Simulation summary

* Zn3In2S6 in #156, Li_{Zn} center (site 3 of 3), 1/9 substitution: r2SCAN+D3(BJ) substitution energy -1.09 eV
* Zr2TiPdSi4 in Pm: rSCAN energy of formation -0.65 eV/atom
* W3MoS7Te in #8, 2D sheet, 1-layer slab: LDA (remark: doubtful) electron affinity 3.86 eV
* NbMoReS6 in #8, 2D sheet, 3-layer: r2SCAN+D3(BJ) hole mass (harmonic mean over directions) 1.056 m_e
* (10-10)-oriented 2H-InAs surface, 7.4 Å slab: GGA-PBE surface energy 0.41 J/m2; vs measured: InAs (F-43m): surface energy = 0.43 J/m² (single crystal, (110) face, indentation)
* (100)-oriented rutile GeO2 surface in #136, 11.1 Å slab: PBEsol+D3(BJ) (remark: doubtful: it includes the strain energy of another functional's geometry) surface energy 1.55 J/m2
* (110)-oriented B3 AlAs surface, 10.1 Å slab: GGA-PBEsol electron affinity 4.67 eV; vs measured: AlAs (F-43m): electron affinity = 3.5 eV (approximate value)
* MgZn3O4 in Amm2, (010) surface, 4.0 Å film: PW91 (remark: doubtful: it includes the strain energy of another functional's geometry) surface energy 2.63 J/m2
* rutile MoO2 in P42/mnm, (001) surface, 5.4 Å film: rVV10 (remark: doubtful: it includes the strain energy of another functional's geometry) surface energy 1.49 J/m2
* Rh5PtB6 in R32, neutral B interstitial, 24-atom cell: RPBE density of states within about 0.4 eV of the Fermi level 0.293 states/eV per atom
* Mg6Cu16Si7-type Mn6Ni16Ge7, Si_{Ge} center (site 1 of 2), 1/7 substitution: GGA-PBEsol (remark: doubtful: the average over energy may be far from the value at the Fermi level itself, and can even change the other way) spin polarisation near the Fermi level -12.05 %
* (010)-oriented PbTe surface in #194, 7.7 Å slab: GGA-PBEsol ionization energy 4.71 eV; vs measured: PbTe (Fm-3m): ionisation energy = 5 eV (sum of gap and electron affinity)